Simulation summary

r2SCAN gives Bi2CuPd8 (C2/m) an average net Bader charge per Pd atom of -0.19 e, an average net Bader charge per Cu atom of 0.23 e and an average net Bader charge per Bi atom of 0.65 e.
r2SCAN+rVV10 gives C8H8ClN3S (P-1) an average net Bader charge per C atom of 0.20 e, an average net Bader charge per H atom of 0.22 e, an average net Bader charge per N atom of -0.99 e, an average net Bader charge per S atom of -0.14 e and an average net Bader charge per Cl atom of -0.25 e.